[r2SCAN] ordered InP0.5Sb0.5(11-20) surface (space group P3m1), 8.9 Å film: calculated band gap = 1.26 eV
[PW91] Hf2Pd(110) surface (space group I4/mmm), 11.5 Å film: calculated band gap = 0.00 eV
[HSE06] Sb4Se3SI4 (space group Pm): calculated band gap = 1.89 eV
[PBE+D3(BJ)] rhombohedral BiI3: calculated band gap = 2.35 eV [experimental value: band gap 1.7 eV]
[PBEsol] Sr3CrN3(0001) surface (space group P63/m), 5.3 Å film (remark: doubtful): calculated band gap = 0.45 eV
[revPBE] W6Mo(110) surface (space group C2/m), 4.3 Å film: calculated band gap = 0.00 eV
[HSE06@PBE] InGaAlN3 (space group P21), (001) surface, 9.8 Å film: calculated band gap = 2.79 eV
[PBE] HfZrO4 (space group Pmmn): calculated band gap = 4.22 eV
[PBE] GeSi5 (space group Imm2): calculated band gap = 0.59 eV
[AM05] ordered Na2S0.5Se0.5(101) surface (space group P4/mmm), 15.3 Å film: calculated band gap = 2.40 eV
[PBE] W2FeB2(100) surface (space group Immm), 7.9 Å film: calculated band gap = 0.00 eV
[PBEsol] RbAuS (space group Cmcm), (100) surface, 9.9 Å film: calculated band gap = 1.83 eV